Calculated properties

With HSE06, we obtain for Tl2BiP2S7 (space group C2/c) a ΔE_f of -0.4 eV atom⁻¹.

Calculations on B32 LiIn with optB86b-vdW yield a ΔE_f of -0.3 eV atom⁻¹.

With revPBE+D3, we obtain for AlVTe2O8 (space group P21/c) a ΔE_f of -1.7 eV atom⁻¹.

With r²SCANh, we obtain for rock-salt AgCl (space group Fm-3m) a ΔE_f of -0.7 eV atom⁻¹. As measured, it has a formation enthalpy of -127.1 kJ/mol (298 K).

Calculations on Ba4Ag3Ge20 (space group Pm-3n) with vdW-DF3-opt2 yield a ΔE_f of -0.3 eV atom⁻¹.

Calculations on PbVO2(SeO3)F (space group Pbca) with RPBE (remark: it relaxed far from the starting structure) yield a ΔE_f of -1.6 eV atom⁻¹.

Calculations on titanium nickelide austenite with revTPSS yield a ΔE_f of -0.3 eV atom⁻¹. Measurements on it find a formation enthalpy of -15.9 kcal/mol (CsCl type, 298 K).

Calculations on Hg3Se2Br2 (space group C2/m) with AM05 yield a ΔE_f of -0.4 eV atom⁻¹.